DFT results

Crystal	Space group	System	Functional	Remark	Surface energy [J m-2]
tetragonal zirconium arsenide (Zr$_3$As)	#86	(101) facet	r²SCAN	-	1.77
hexagonal molybdenum telluride (MoTe)	#176	(11$\bar{2}$0) facet	r²SCAN	-	0.01
TaO(PO4)	Pnma	(001) surface	r²SCAN	-	1.13
ZrVB4	Pbam	(041) surface	r²SCAN	-	2.54
tetragonal titanium rhenium silicide (TiReSi$_4$)	#123	(110) facet	r²SCAN	-	1.82
monoclinic neodymium copper oxide (NdCuO$_3$)	#12	(111) facet	r²SCAN	-	0.78
triclinic U$_2$B$_2$O$_{11}$Se(100) slab	#2	same orientation, cut at a different position	r2SCAN+D4	perhaps lowered by a distortion	0.16
rhombohedral CO$_2$TeF$_6$(3$\bar{2}$$\bar{1}$2) slab	#148	-	r2SCAN+rVV10	-	0.10
rhombohedral nickel manganese aluminum oxide (NiMnAl$_2$O$_6$)	#146	(0001) facet	r2SCAN+U	-	1.65
Na4AgAsSe	Imma	(101) surface	r²SCAN	perhaps lowered by a distortion	0.38
trigonal B$_6$AsN$_4$(0001) slab	#143	-	r²SCAN	-	0.06
trigonal neodymium silver chloride (NdAgCl$_4$)	#143	(10$\bar{1}$2) facet	r2SCAN+rVV10	-	0.45
tetragonal barium tin arsenide (BaSnAs$_2$)	#140	(100) facet	r2SCAN+rVV10	-	0.67
rhombohedral MgTlLiNaSbSe$_4$(0001) slab	#160	-	r²SCAN	-	0.19
Zr2Ga	P63/mmc	(21-30) surface	r²SCAN	-	1.81
orthorhombic intermetallic Zr$_5$Pt$_2$In$_4$(100) slab	#55	-	r²SCAN	-	1.57